DFT results

PBEsol run on AlRu (Pm-3m), atomic F adsorbate on the (110)-oriented surface, unreconstructed, with the step along [1-11], on the vicinal (5 4 -1) surface with terraces 10.9 Å wide, one F per 10.3 Å of step, with F in the terrace's middle, bonded to 1 Ru of the terrace (remark: not checked against measurements; on a coarse k-mesh; may be a saddle) finished: relative energy (lowest-energy mid-terrace site set to zero) = 0.63 eV